Calculations on substitutional carbon on the oxygen site (C_O) in cuprite (Cu2O) (with the pure elements as reservoirs) with rev-vdW-DF2 with HSE06 band edges (remark: not checked against measurements) yield a formation energy ΔEf with the Fermi level at the center of the bandgap of 4.71 eV and a favoured charge state with the Fermi energy at the middle of the band gap of 0.00 e.

With rev-vdW-DF2 with HSE06 band edges, we obtain for substitutional zinc on the gallium site (Zn_Ga) in CuAu-ordered GaAlAs2 (P-4m2, No. 115) (an ordered alloy, with the pure elements as reservoirs) (remark: not checked against measurements) a formation energy ΔEf with the Fermi level at the center of the bandgap of 0.30 eV and a favoured charge state with the Fermi energy at the middle of the band gap of -1 e.

Calculations on sodium at an interstitial site (Na_i) in YAl3N4 (Cm, No. 8) (an ordered alloy, with the pure elements as reservoirs) with rev-vdW-DF2 with HSE06 band edges (remark: a lower state may be missing; not checked against measurements) yield a formation energy ΔEf with the Fermi level at the center of the bandgap of 1.46 eV and a favoured charge state with the Fermi energy at the middle of the band gap of 1 e.

Calculations on substitutional hydrogen on the sulfur site (H_S) in hawleyite (CdS) (with the pure elements as reservoirs) with rev-vdW-DF2 with HSE06 band edges (remark: not checked against measurements) yield a formation energy ΔEf with the Fermi level at the center of the bandgap of 2.21 eV and a favoured charge state with the Fermi energy at the middle of the band gap of 1 e.